First-principles data

HSE06 hybrid DFT run on 4H-SiC, S incorporated on the C sublattice adjacent to a vacancy on the Si sublattice, 4H polytype, charge 0, spin 1, on the hexagonal site of C and the hexagonal site of Si, about Cs symmetry, nucleus: Si with 4 C at 1.82 to 1.92 Å, 3.69 Å from the atom with the most spin, mean of 2 alike (remark: the isotropic part lacks core polarization) finished: isotropic ²⁹Si hyperfine parameter A_iso = 10.4 MHz, anisotropic part b of the silicon-29 hyperfine interaction (where A∥ = a + 2b) = -0.48 MHz